Within harmonic transition-state theory on RPBE//rev-vdW-DF2, SiIN(CH₃)₂* dissociation to SiN(CH₃)₂* and I* on C54-phase TiSi₂(131) with mixed Si/Ti termination (indexed with a < b < c) (remark: the barrier may be far too high, as the path may not begin at the reactant's lowest pose; the path may not begin at the reactant's pose; the saddle is mainly another motion than the bond's breaking) is found to have a log10 of the backward rate constant in s⁻¹ (300 °C, per site at unit coverages) of -2.8.
Within harmonic transition-state theory on rev-vdW-DF2, the reaction ScCp3* → Sc(cyclo[CCHCHCHCH])Cp2* + H* on Al/Sc-terminated Al3Sc(111) (remark: this method missed its lab check on barriers; the surface itself rearranges; a lower path, on which other bonds change too, may exist) is found to have a log10 of the backward rate constant in s⁻¹ (300 °C, per site at unit coverages) of -3.8.
the reaction Rh(cod)(Cp)* → Rh(cyclo[CCH2CH2CHCHCH2CH2CH])(Cp)* + H* on Rh(211) (cod: 1,5-cyclooctadiene) was studied in harmonic transition-state theory on RPBE//rev-vdW-DF2, where its log10 of the backward rate constant in s⁻¹ (300 °C, per site at unit coverages) equals -6.5 and its log10 of the reaction probability per collision from the gas (300 °C) equals -9.3.
Within harmonic transition-state theory on r2SCAN+rVV10//rev-vdW-DF2, splitting of chemisorbed CH₃ into adsorbed CH₂ and a hydrogen adatom on Si-terminated TaSi₂(101̄2) (remark: the same calculation in rev-vdW-DF2 missed its lab check on barriers; the surface itself rearranges) is found to have a log10 of the backward rate constant in s⁻¹ (300 °C, per site at unit coverages) of 7.2.
the reaction Al(CH3)2Cl2* → Al(CH3)Cl2* + CH3* on Al/Co-terminated CoAl(110) was studied in harmonic transition-state theory on optB88-vdW//rev-vdW-DF2 (remark: the same calculation in rev-vdW-DF2 missed its lab check on barriers; the barrier may be too low, as DFT didn't follow the whole path; no saddle, as the path falls straight to the products), where its log10 of the backward rate constant in s⁻¹ (300 °C, per site at unit coverages) equals 8.1.
Within harmonic transition-state theory on rev-vdW-DF2, the reaction SiH2OC(CF3)(CHC(CF3)(O))* → SiHOC(CF3)(CHC(CF3)(O))* + H* on Ir(111) (remark: this method missed its lab check on barriers; no saddle was found on the path) is found to have a log10 of the backward rate constant in s⁻¹ (300 °C, per site at unit coverages) of 4.5.
the elementary step CO₂* → CO* + O* at the Al/Ir-terminated (110) surface of IrAl was studied in harmonic transition-state theory on RPBE//rev-vdW-DF2, where its log10 of the backward rate constant in s⁻¹ (300 °C, per site at unit coverages) equals -1.2 and its log10 of the reaction probability per collision from the gas (300 °C) equals -7.5.
Ru(PF₃)_ad → Ru_ad + PF₃_ad on O/Ru(0001) (9.8 preadsorbed O atoms/nm²) (simulation cell of 1.02 nm² in the surface plane) was studied in harmonic transition-state theory on optB88-vdW//rev-vdW-DF2 (remark: the same calculation in rev-vdW-DF2 missed its lab check on clean surfaces' barriers; the layer rearranges into a higher form than its reference, and a lower one may exist; the barrier may be too high, as the path starts above the reactants' lowest state; the saddle has no imaginary mode on a rigid slab), where its log10 of the backward rate constant in s⁻¹ (300 °C, per site at unit coverages) equals 2.9.
Within harmonic transition-state theory on optB88-vdW//rev-vdW-DF2, the surface reaction PtCl(CO)₂(a) → PtCl(CO)(a) + CO(a) over Si-terminated PtSi(011) (axes b < a < c) (remark: the same calculation in rev-vdW-DF2 missed its lab check on barriers; the barrier may be too low, as DFT didn't follow the whole path) is found to have a log10 of the backward rate constant in s⁻¹ (300 °C, per site at unit coverages) of 4.8.
the step in which adsorbed (CH₃)₃CNH₂ and adsorbed O react to give adsorbed (CH₃)₃CNH and adsorbed OH on Mo(110) was studied in harmonic transition-state theory on optB88-vdW//rev-vdW-DF2 (remark: the same calculation in rev-vdW-DF2 missed its lab check on barriers), where its log10 of the backward rate constant in s⁻¹ (300 °C, per site at unit coverages) equals 7.9.
the decomposition of surface-bound SiI(CH₃)₂ to surface-bound Si(CH₃)₂ and iodine adatom on Cu(111) was studied in harmonic transition-state theory on rev-vdW-DF2 (remark: this method missed its lab check on barriers), where its log10 of the backward rate constant in s⁻¹ (300 °C, per site at unit coverages) equals 11.5.
the reaction O2* → 2 O* on N-terminated ε-TaN(10-11) was studied in harmonic transition-state theory on r2SCAN+rVV10//rev-vdW-DF2 (remark: the same calculation in rev-vdW-DF2 missed its lab check on barriers; probably too high; it probably has a faster way to split; no saddle, as the path falls straight to the products; a reactant or product has no intact minimum), where its log10 of the backward rate constant in s⁻¹ (300 °C, per site at unit coverages) equals -28.0.
the reaction SiCl2OCH(CH2N(CH3)2)(CH3)* → dmap* + SiCl2* on Ni/Si-terminated NiSi(010) (axes b < a < c) (dmap: 1-dimethylamino-2-propoxide) was studied in harmonic transition-state theory on r2SCAN+rVV10//rev-vdW-DF2 (remark: the same calculation in rev-vdW-DF2 missed its lab check on barriers), where its log10 of the backward rate constant in s⁻¹ (300 °C, per site at unit coverages) equals 2.9.
Within harmonic transition-state theory on RPBE//rev-vdW-DF2, splitting of chemisorbed Ru(C₂H₅)Cl₃ into adsorbed Ru(C₂H₄)Cl₃ and a hydrogen adatom on Al-terminated RuAl(100) (remark: the program warned about an electronic state) is found to have a log10 of the backward rate constant in s⁻¹ (300 °C, per site at unit coverages) of -1.9.
the MoSi₂(101̄1) surface reaction MoOBr₂* → MoOBr* + Br* (hexagonal crystal structure, Si-terminated slab) was studied in harmonic transition-state theory on RPBE//rev-vdW-DF2 (remark: the surface itself rearranges), where its log10 of the backward rate constant in s⁻¹ (300 °C, per site at unit coverages) equals 6.7.
Within harmonic transition-state theory on RPBE//rev-vdW-DF2, cyclo[C(CH₂CH₃)(SiH₃)CHCHCHCH]* → EtCp* + SiH₃* on Si-terminated CoSi₂(111) is found to have a log10 of the backward rate constant in s⁻¹ (300 °C, per site at unit coverages) of -0.6 and a log10 of the reaction probability per collision from the gas (300 °C) of -15.7.